NaSb in Pnma was studied in r2SCAN meta-GGA, where its magnetic moment per atom equals 0.00 μB per atom.

Cs3SrBiZrTe3 in P-1, no. 2 was studied in r2SCAN meta-GGA, where its theoretical density equals 4.45 g/cm3, its ΔE vs. competing phases equals 102 meV/atom and its cohesion energy equals 3.24 eV per atom.